tetragonal titanium molybdenum nitride TiMoN (I-4m2, No. 119), (100) facet, 4.2 Å slab
functional: DFT (PBE)
work function: 3.71 eV

monoclinic palladium nickel silicide PdNiSi<sub>2</sub> (P2<sub>1</sub>, No. 4), (100) facet, 9.0 Å slab
functional: DFT (PBE)
work function: 4.90 eV